- clean Ge(001)-(2×1) apart from the reaction site, reaction GaCH3* → Ga* + CH3* (decomposition of an adsorbed fragment; the group's CH3 moves to a surface Ge atom that is two bonds from its site) bridging the two atoms of one dimer (Ge and Ge), surface supercell of 2.56 nm²: HSE06-D3(BJ)//r2SCAN+rVV10 (remark: r2SCAN+rVV10 missed its lab check on barriers; the surface rearranged as it relaxed) activation energy from the start of the reaction path 1.04 eV, barrier for the reverse reaction 1.64 eV
- electron attachment to an isolated PCl$_2$(NiPr$_2$) molecule with dissociation into neutral PCl$_2$ and the NiPr$_2$⁻ anion: PBE0-D3(BJ)//ωB97X-D3(BJ) (remark: not checked against measurements) thermodynamic threshold energy at 0 K 2.32 eV
- the gas-phase protolysis Ta(CH3)3Cl2 + CH3C(O)OH → Ta(CH3C(O)O)(CH3)2Cl2 + CH4: ωB97X-D3(BJ) d(Ta–O) of the new bond in the first product 2.04 Å, Mayer bond order (MBO) of the newly formed Ta–O bond in the first product 1.10, partial atomic charge (Hirshfeld) on Ta in product 1 0.70 e, length of the newly formed H–C bond in the second product 1.10 Å, Mayer bond order (MBO) of the newly formed H–C bond in the second product 1.00
- amorphous oxide of In and Ga in the atomic ratio 1:5, Ga atom (bonded to 5 O; 3.55 Å from the defect) at an O vacancy (charge 0; the missing O was bonded to 1 In and 2 Ga; nearest metals Ga at 1.5 Å, Ga at 1.7 Å, In at 2.2 Å, Ga at 3.5 Å and Ga at 3.6 Å): LAK on r2SCAN geometries (remark: such values missed their lab check; a learned potential made the glass) ⁷¹Ga quadrupole coupling constant (C_Q) 15.9 MHz